crystal	symmetry	system	functional	remark	E_form [eV]
LiAlH4	I41/a	neutral Li vacancy, 60-atom cell, from the pure elements	SCAN	doubtful: it includes the strain energy of another functional's geometry	4.1
Hg	P6/mmm, #191	neutral Hg vacancy (VHg) (14-fold site), 27-atom cell, from the pure elements	PBEsol	-	0.2
Al1 As6 In5	P1, #1	neutral antisite Al on the As sublattice (AlAs) (site 1 of 6), 36-atom cell, from the pure elements	PBEsol	-	2.7
Nb1 Si4 Ti3	Pmmm, #47	neutral Si vacancy defect (VSi) (site 2 of 2), 32-atom cell, from the pure elements	PBE	-	2.0
ScInAl2O6	R3	neutral Al-on-Sc antisite, 40-atom cell, from the pure elements	LDA	doubtful: it includes the strain energy of another functional's geometry	2.1
S3 Se1 Te1 Zn5	Cm, #8	neutral antisite Se on the S sublattice (SeS) (site 3 of 3), 30-atom cell, from the pure elements	SevenNet-l3i5 (machine-learned potential)	-	0.1
Ga1 La1 O4 Sr1	Imm2, #44	neutral antisite Ga on the Sr sublattice (GaSr), under -1.5% of biaxial strain in the (100) plane, 35-atom cell, from the pure elements	PBEsol	-	4.7
Hg1 S2 Zn1	P3m1, #156	neutral S interstitial (S_{i}), 36-atom cell, from the pure elements	LDA	doubtful: it includes the strain energy of another functional's geometry	0.9
Al5PAs2Sb2	Cm	neutral Al vacancy (next to 1 As, 1 P and 2 Sb), 30-atom cell, from the pure elements	PET-OMAD-S (machine-learned potential)	-	2.8
C1 O6 Si2	C2, #5	neutral antisite Si on the C sublattice (SiC), 36-atom cell, from the pure elements	SevenNet-0 (machine-learned potential)	-	-5.3
Ga1 In1 P1 Sb1	P3m1, #156	neutral antisite P on the In sublattice (PIn), under -2.4% of biaxial strain in the (0001) plane (on the ordered crystal's own axes), 36-atom cell, from the pure elements	LDA	doubtful: it includes the strain energy of another functional's geometry	2.2
Ga1 Nb4 Se8	F-43m, #216	neutral Ga interstitial (Ga_{i}), 26-atom cell, from the pure elements	LDA	doubtful: it includes the strain energy of another functional's geometry	1.2
In1 N6 Sc5	C2/m, #12	neutral N vacancy defect (VN) (next to 1 In and 5 Sc), 24-atom cell, from the pure elements	MACE-MPA-0 (machine-learned potential)	-	3.1
S3 Se1 Ti2	P3m1, #156	neutral antisite S on the Se sublattice (SSe), 24-atom cell, from the pure elements	optB86b-vdW	doubtful: it includes the strain energy of another functional's geometry	-0.5
gamma-GaSe	R3m	neutral Se-on-Ga antisite (site 1 of 2), under +2% of biaxial strain in the (0001) plane, 28-atom cell, Se-rich	revPBE+D3(BJ)	doubtful: it includes the strain energy of another functional's geometry	1.4
Ag1 Au7	Fm-3m, #225	neutral Ag vacancy defect (VAg), 32-atom cell, Ag-rich	r2SCAN	-	0.6
Se4 Sn1 Ti1	P-3m1, #164	neutral Se vacancy defect (VSe) (next to 3 Ti), 24-atom cell, from the pure elements	PET-OMat-S (machine-learned potential)	doubtful: it includes the strain energy of another functional's geometry	1.9
In1 O7 Sc1 Si2	C2, #5	neutral Si vacancy defect (VSi), 33-atom cell, from the pure elements	PBE	-	14.7
Hf1 S8 Sn1 Zr2	C2/m, #12	neutral S vacancy defect (VS) (next to 1 Hf, 1 Sn and 1 Zr), 24-atom cell, from the pure elements	MACE-MPA-0 (machine-learned potential)	-	1.2
Mo1 Se2 Te2 W1	P-6m2, #187	neutral Se vacancy defect (VSe), 24-atom cell, from the pure elements	optB88-vdW	doubtful: it includes the strain energy of another functional's geometry	3.7
Al4 Sr1	I4/mmm, #139	neutral Al vacancy defect (VAl) (5-fold site), 25-atom cell, Sr-rich	PBEsol	-	0.6
Ge7 Sn5	C2, #5	neutral antisite Ge on the Sn sublattice (GeSn) (site 2 of 3), 24-atom cell, Sn-rich	r2SCAN	doubtful: the reference from which the result counts may be unsound	-0.2
Rh2O3	R-3c	neutral Rh vacancy, 40-atom cell, O-rich	SevenNet-l3i5+D3(BJ) (machine-learned potential)	-	-0.3
Mo1 Nb1 Se8 W2	Pmm2, #25	neutral antisite Se on the W sublattice (SeW) (site 1 of 2), 24-atom cell, from the pure elements	PET-OMat-S (machine-learned potential)	doubtful: it includes the strain energy of another functional's geometry	4.0
Hf1 Si8 Ta1 Ti2	Pm, #6	neutral antisite Hf on the Ti sublattice (HfTi) (site 2 of 2), 24-atom cell, from the pure elements	r2SCAN	-	0.1
wurtzite InN	P63mc, #186	neutral N vacancy defect (VN), 36-atom cell, In-rich	PBE	-	1.5
K2TaNbO6	Pm	neutral O vacancy (site 4 of 5), 30-atom cell, from the pure elements	PBEsol	-	5.4
Mo1 Ta1 W1	I4mm, #107	neutral antisite Mo on the W sublattice (MoW), 27-atom cell, from the pure elements	PBEsol	-	-0.1
Mg2GeSiO6	R3	neutral Mg vacancy (site 1 of 2), 40-atom cell, from the pure elements	MACE-MPA-0 (machine-learned potential)	-	7.2
rock-salt SnTe	Fm-3m	neutral Cu interstitial, 32-atom cell, Sn-rich	r2SCAN	-	1.4
Mo1 S2 Se2 Ta1	P3m1, #156	neutral Se vacancy defect (VSe) (next to 3 Ta), 24-atom cell, from the pure elements	SevenNet-l3i5 (machine-learned potential)	doubtful: it includes the strain energy of another functional's geometry	1.8
Cs4I3Br	Im-3m	neutral I-on-Br antisite, 32-atom cell, from the pure elements	PBE+D3	doubtful: it includes the strain energy of another functional's geometry	0.2